Crystal  Symmetry  Case  Method  Result
C8H4N2  P21/c  under 1.5 GPa pressure  non-SCC DFTB+LJ (tight binding)  hole mass (harmonic mean over directions) 4.863 m_e
Pd2Ni3In2  C2/m  -  r2SCAN  lattice constant a 8.595 Å; lattice constant b 3.836 Å; lattice constant c 6.160 Å; density 10.21 g/cm³; mean distance to the nearest neighbour 2.667 Å; β of the conventional cell 97.88 °